First-principles data

Crystal & Symmetry & Case & Theory & Remark & Result \\
\hline
cubic nickel hydride & Fm$\bar{3}$m & neutral vacancy on the H sublattice, 32-atom cell & r²SCAN+rVV10 & - & N(E) within ~0.4 eV of E$_{F}$ 0.514 states/eV per atom \\
trigonal PtSeTe & P3m1 & Sb-on-Te substitution, 1 in 9 & r²SCAN & - & N(E) within ~0.4 eV of E$_{F}$ 0.267 states/eV per atom \\
rhombohedral Ca$_{2}$GePd$_{3}$ & R$\bar{3}$m & neutral vacancy on the Ge sublattice, 24-atom cell & SCAN & - & N(E) within ~0.4 eV of E$_{F}$ 0.364 states/eV per atom \\
trigonal MoSSe$_{3}$V & P3m1 & under -1% of biaxial strain in the (0001) plane & PBE+D3(BJ) & - & N(E) within ~0.4 eV of E$_{F}$ 0.357 states/eV per atom; spin polarisation of the electronic states near the Fermi level -23.40 %; maximum site-projected spin moment 0.710 μB \\
cubic elemental silver & Im$\bar{3}$m & - & GGA-PBEsol & doubtful & N(E) within ~0.4 eV of E$_{F}$ 0.270 states/eV per atom \\
B2CTe & R3m & As substituting for Te, 25% As & rev-vdW-DF2 & - & N(E) within ~0.4 eV of E$_{F}$ 0.180 states/eV per atom \\
orthorhombic NbP$_{2}$Ta & Pmm2 & S-on-P substitution (next to 2 Nb and 4 Ta), 12.5% S & GGA-PBEsol & doubtful: the average over energy may be far from the value at the Fermi level itself, and can even change the other way & N(E) within ~0.4 eV of E$_{F}$ 0.210 states/eV per atom \\
trigonal S$_{2}$Se$_{2}$TaW & P3m1 & - & DFT-LDA & doubtful & N(E) within ~0.4 eV of E$_{F}$ 0.360 states/eV per atom \\
VWN2 & Pmm2 & - & GGA-PBEsol & - & N(E) within ~0.4 eV of E$_{F}$ 0.441 states/eV per atom \\
orthorhombic CHf$_{2}$N$_{2}$Nb & Pmm2 & - & r²SCAN & - & N(E) within ~0.4 eV of E$_{F}$ 0.281 states/eV per atom \\
hexagonal Au$_{2}$BiSn & P$\bar{6}$m2 & - & AM05 & - & N(E) within ~0.4 eV of E$_{F}$ 0.409 states/eV per atom \\
orthorhombic IrSiTa & Pnma & Fe-on-Ir substitution, 1 in 8 & MS2 & - & N(E) within ~0.4 eV of E$_{F}$ 0.349 states/eV per atom \\